## grain-boundary diffusion of Mg in the Σ9 (114)[1-10] symmetric tilt boundary of bcc Mo
PBEsol results
remark: the same calculation in r2SCAN missed its lab check
segregation energy from its most stable site in bulk Mo (negative if bound): -1.07 eV